Calculated properties

- MgNb2Ir2 in #127, (100) surface plane, 15.3 Å film: DFT (PBEsol) work function φ 4.21 eV
- TiNbCN in #109, (110) surface plane, 4.6 Å film: BEEF-vdW work function φ 3.94 eV
- Nb3CrAl2C2 in P3m1, (11-20) surface, 6.1 Å film: DFT (PBEsol) work function φ 3.73 eV
- TaIrZn2 in #216, (110) surface plane, 13.1 Å film: WC (remark: doubtful: the cells may differ in a second way, such as a distortion that only some of them made, so their differences needn't come from the stated change) work function φ 4.78 eV
- Ca3Mg3In2Ga in #189, (10-10) surface plane, 13.7 Å film: HSE12 (remark: doubtful) work function φ 3.17 eV
- Hf5S7Se3, Br substituting for S (site 6 of 7) in a sheet, 1 in 14: HISS (remark: doubtful) work function φ 4.70 eV
- Cr4Al, thin (110)-oriented layer, about 9 Å thick ({310} on the underlying cubic axes), with Mo for the outermost Cr: DFT (r2SCAN) work function φ 3.60 eV
- GeSbTe3 in #160, free-standing 2D crystal, 3 layers: rVV10 (remark: doubtful) work function φ 5.14 eV
- Sc2Au2Zn3, (100) film, about 9 Å thick (on the ordered crystal's own axes), with Ag for the outermost Au: HISS work function φ 3.52 eV
- FeCoPt2 in #139, (100) surface plane, 7.5 Å film: hybrid DFT (HSE06) work function φ 4.74 eV
- MgAuCu2 in #139, (100) surface plane, 3.9 Å film: hybrid DFT (HSE06) work function φ 3.99 eV
- Mg2Y3Au3Zn in #38, (010) surface plane, 13.0 Å film: BEEF-vdW work function φ 3.54 eV
- Ru5Pt2 in Immm, (010) surface, 5.7 Å film: DFT (PBEsol) work function φ 5.07 eV
- CaZnSn in #62, (001) surface plane, 11.9 Å film: r²SCAN+SOC work function φ 2.50 eV
- Mg4PtSi2 in #166, (11-20) surface plane, 11.0 Å film: HISS work function φ 4.05 eV
- Hf2ZrNbN4 in #166, (11-20) surface plane, 7.9 Å film: hybrid DFT (HSE06) work function φ 3.35 eV
- TiV3C2P2 in #156, (11-20) surface plane, 6.1 Å film: v2-sregTM work function φ 4.49 eV
- TaWC2 in #187, (11-20) surface plane, 7.4 Å film: HSEsol work function φ 4.51 eV
- In5Sn in #155, (10-10) surface plane, 6.6 Å film: DFT (PBEsol) work function φ 4.01 eV
- V3Ga2, thin (100)-oriented layer, about 10 Å thick: HISS work function φ 4.40 eV
- Pd3Zn2Al2 in #166, (0001) surface plane, 20.4 Å film: DFT (r2SCAN) work function φ 4.33 eV
- ScRhAu2 in I4/mmm, (100) surface, 3.9 Å film: HSE12 work function φ 4.19 eV
- Pb8Te, thin (001)-oriented layer, about 10 Å thick, with Ge for the outermost Pb: DFT (r2SCAN) work function φ 4.62 eV
- Ta10W in #12, (001) surface plane, 6.2 Å film: hybrid DFT (HSE06) work function φ 3.73 eV